Simulation summary

r2SCAN gives Ba3Mg2In7 [R-3m] a Ba 5p PDOS per atom integrated over occupied states of 6.0, a barycentre of the filled part of the Ba 5p band referenced to the Fermi energy of -14.14 eV, an In 5s PDOS per atom integrated over occupied states of 1.3, a barycentre of the filled part of the In 5s band referenced to the Fermi energy of -5.29 eV, an In 5p PDOS per atom integrated over occupied states of 2.6 and a barycentre of the filled part of the In 5p band referenced to the Fermi energy of -2.42 eV.
r2SCAN gives Cs3AgHg2F9 [P-3m1] a F 2p PDOS per atom integrated over occupied states of 5.7 and a barycentre of the filled part of the F 2p band referenced to the Fermi energy of -3.33 eV.